Simulation summary

zinc-blende GeSi in F-43m, Zr on Ge's site, ordered model, neutral, Zr relaxed off the site
functional: GGA-PBEsol
remark: from a small supercell, whose images affect the defect strongly
distance r(Zr–Si) to the 3 nearest Si atoms adjacent to Zr or to its site before relaxation: 2.54 Å
longitudinal force constant between Zr and each of the 3 nearest Si atoms neighboring it or its starting site: 9.1 eV/Å²
zirconium–silicon separation for the 4th closest Si in the combined coordination environment of Zr and its unrelaxed site: 2.85 Å
k$_{stretch}$(Zr–Si) for the 4th closest Si to Zr among those adjacent to it or to its initial site: 2.9 eV/Å²
distance r(Zr–Ge) to the 3 nearest Ge atoms adjacent to Zr or to its site before relaxation: 3.13 Å
longitudinal force constant between Zr and each of the 3 nearest Ge atoms neighboring it or its starting site: 1.1 eV/Å²